DFT results

PdAgSn4 [P4/mmm], (101) surface, slab thickness = 11.4 Å; rev-vdW-DF2 (remark: doubtful); density of states within about 0.2 eV of the Fermi energy: 0.460 states/eV per atom
Hf2AsP [R-3m], (10-10) surface, slab thickness = 5.3 Å; HSE06 hybrid DFT; density of states within about 0.2 eV of the Fermi energy: 0.450 states/eV per atom
TaRu3, (0001) slab, ~9 Å thick, outermost Ru replaced by Co; r2SCAN meta-GGA; density of states within about 0.2 eV of the Fermi energy: 0.877 states/eV per atom; spin polarisation near the Fermi level: -19.33 %; largest local magnetic moment (spin contribution): 1.750 μ_B
Pd2Ni2Zn3 [R-3m]; HSE06 hybrid DFT; density of states within about 0.2 eV of the Fermi energy: 0.327 states/eV per atom
Ni7As2Te [I4/mmm]; r²SCAN+rVV10; density of states within about 0.2 eV of the Fermi energy: 0.673 states/eV per atom
MnFe6Al5 [Cmmm], (010) surface, slab thickness = 6.0 Å; r2SCAN meta-GGA; density of states within about 0.2 eV of the Fermi energy: 0.663 states/eV per atom; spin polarisation near the Fermi level: -23.06 %; largest local magnetic moment (spin contribution): 2.999 μ_B
Zr4Ag3 [I4/mmm], (100) surface, slab thickness = 5.0 Å; DFT-LDA; density of states within about 0.2 eV of the Fermi energy: 1.223 states/eV per atom
TiCrIrZn [F-43m], (110) surface, slab thickness = 8.5 Å; DFT (PBEsol); density of states within about 0.2 eV of the Fermi energy: 0.800 states/eV per atom; spin polarisation near the Fermi level: -14.91 %; largest local magnetic moment (spin contribution): 3.109 μ_B
WIr, (110) slab, approx. thickness: 8 Å, orientation: {100} (parent cubic basis), substitution: Pt for outermost Ir; HSE12; density of states within about 0.2 eV of the Fermi energy: 0.369 states/eV per atom
LuAuIn [P-62m], (10-10) surface, slab thickness = 13.3 Å; r2SCAN meta-GGA (remark: doubtful); density of states within about 0.2 eV of the Fermi energy: 0.446 states/eV per atom
Mg2Y3Au3In [Amm2], (010) surface, slab thickness = 19.5 Å; DFT (PBEsol); density of states within about 0.2 eV of the Fermi energy: 0.786 states/eV per atom
MgAg2TeSe4 [Imma], (110) surface, slab thickness = 8.3 Å; r2SCAN meta-GGA; density of states within about 0.2 eV of the Fermi energy: 0.262 states/eV per atom
YGeS [I4/mmm], (100) surface, 7.5 Å film; vdW-DF3-opt2; density of states within about 0.2 eV of the Fermi energy: 0.474 states/eV per atom
TaAuAl [P4/nmm]; r²SCAN+SOC; density of states within about 0.2 eV of the Fermi energy: 0.450 states/eV per atom
La2NiGaSi2 [Imm2], (010) surface, slab thickness = 6.3 Å; HSE06 hybrid DFT; density of states within about 0.2 eV of the Fermi energy: 0.661 states/eV per atom
PtAuCuIn [I-4m2]; TASK; density of states within about 0.2 eV of the Fermi energy: 0.300 states/eV per atom; average Fermi velocity: 9.844 10⁵ m/s